Calculated properties

compound, system, method, remark, result
scission by HF(aq) with H₃PO₄(aq) of the Si–N bond in the Si(NH₂)₂(OH)-N(SiH₃)₂ cluster model of SiN_x, "explicit solvation by 3 extra waters, 1 molar etchant in preassociated form, associative channel", r2SCAN-D4/SMD//B3LYP-D4, this method missed its lab check, "fourth transition-state free energy with respect to infinitely separated reactants (silicon–oxygen bond cleavage, 25 °C) -55.6 kJ/mol; ΔG(INT4) vs. separated reactants (adduct, 25 °C) -79.5 kJ/mol; Gibbs energy of the fifth transition state relative to the separated reactants (Si-O forms, 25 °C) -54.7 kJ/mol; Gibbs energy change from the separated reactants to the fifth intermediate (adduct) at 25 °C -81.6 kJ/mol; Gibbs energy of the sixth transition state relative to the separated reactants (2 H transfers, 25 °C) -59.7 kJ/mol; ΔG(isolated reactants → adduct IM6) at 25 °C -76.2 kJ/mol"
Ta–O bond-breaking reaction of the Ta₂O₅ model cluster TaO(OH)₂-OTaO(OH)₂ with HO₂⁻ (O–O bond retained) in water, "3 additional explicit waters, etchant concentration 1 mol/L, via initial coordination of the entering group to the metal", LC-ωPBE-D3(BJ)/SMD//B3LYP-D4, "this method missed its lab check; includes the metal's uptake of water; the metal may hold too few waters; forms with a further bridge, which can be much lower, were left out", "fourth transition-state free energy with respect to infinitely separated reactants (2 hydrogen transfers, 25 °C) -108.0 kJ/mol; ΔG(I4) relative to reactants at infinite separation, bond intact, new group other than water on the metal, 25 °C -156.3 kJ/mol; Gibbs free energy of the product complex relative to the separated reactants at 25 °C -127.3 kJ/mol"